First-principles data

[phonons alone in PBEsol, at 300 K] CsCu4P2 [Cmmm]: 300 K mean free path of conduction electrons = 7.6 nm
[r2SCAN with independent particles and G0W0's gap, at long wavelengths] trigonal SrGaSnH [P3m1]: long-wavelength birefringence in the independent-particle approximation = 0.675, static refractive index in the independent-particle approximation = 3.56
[DFT (r2SCAN)] orthorhombic LaB2C4 [Pmma]: ρ = 4.31 g/cc, energy relative to competing phases = 69 meV atom⁻¹, E_coh = 6.98 eV per atom, density of states at the Fermi level = 0.17 per eV per atom
[DFT (r2SCAN)] trigonal CaCu2S2 [P-3m1]: mean atomic volume = 17 A^3/atom
[DFT (r2SCAN)] rocksalt lanthanum monoselenide [Fm-3m]: electrical resistivity due to phonon scattering at 300 K in the direction of highest conductivity, calculated with r²SCAN = 22.08 uOhm cm
[DFT (PBE)] cubic PdCuBe2 [Fm-3m]: formation enthalpy = -0.3 eV per atom
[BEEF-vdW] rhombohedral lithium aluminum hexafluoride [R3]: formation enthalpy = -3.3 eV per atom [expt.: Li3AlF6 (B): formation enthalpy = -808.7 kcal/mol (298 K)]
[DFT (r2SCAN)] rhombohedral LiSn3 [R-3m]: formation enthalpy = -0.1 eV per atom
[a calculation of effective masses (r2SCAN on HSE06's structure, without spin-orbit coupling)] cubic SrAcAlGeO6 [F-43m]: lowest hole effective mass in any crystal direction = 1.76 m_0, hole effective mass in the heaviest direction = 1.76 m_0, energy separation to the next band at the valence band maximum = 0.00 eV, smallest splitting between the lowest and next conduction bands near the conduction band minimum = 1.62 eV, minimum VB1–VB2 splitting over states near the VBM = 0.00 eV
[r2SCAN+rVV10] rhombohedral Ag3TeBr [R3]: formation enthalpy = -0.2 eV per atom
[DFT (PBE)] cubic SrPd3B [Pm-3m]: formation enthalpy = -0.5 eV per atom
[DFT (r2SCAN)] hexagonal KZnSb [P6_3/mmc], temperature: 300, grain: 50: LTC in the direction of easiest heat flow at 300 K from the phonon Boltzmann equation at the r2SCAN level = 3.84 W m⁻¹ K⁻¹, directionally averaged lattice thermal conductivity κl at 300 K for a monoisotopic composition (Peierls–Boltzmann equation, r2SCAN) = 2.91 W m⁻¹ K⁻¹, Γ_4ph/Γ_total of heat-carrying phonons at 300 K (r2SCAN, BTE) = 17 %, MFP below which phonons contribute 50% of κ_lat at 300 K (r²SCAN, BTE) = 22.2 nm, κL/κL,bulk for a grain size of 50 nm (r2SCAN, 300 K) = 60 %
[DFT (r2SCAN)] tetragonal Ti6Ru5Cu4 [I4/mmm]: RMS Fermi velocity vF,rms = 4.10 10⁵ m/s, plasma frequency anisotropy ωp,mid/ωp,min = 2.3
[r2SCAN, of the electrons alone, at long wavelengths] tetragonal LiCuS [P4/nmm]: refractive index = 2.565, optical anisotropy Δn = 0.110
[r2SCAN+rVV10] monoclinic PdOsAs2Se2 [P2_1]: total magnetic moment per atom = 0.0 Bohr magnetons per atom
[a calculation of effective masses (r2SCAN on HSE06's structure, without spin-orbit coupling)] orthorhombic strontium tin oxide [Imma]: mean hole effective mass mh* = 1.81 m_0, electron density-of-states effective mass = 0.34 m_0, lightest principal electron mass = 0.31 m_0, electron effective mass in the heaviest direction = 0.37 m_0, energy separation to the next conduction band at the CBM = 3.80 eV, DOS effective mass md* for holes = 4.37 m_0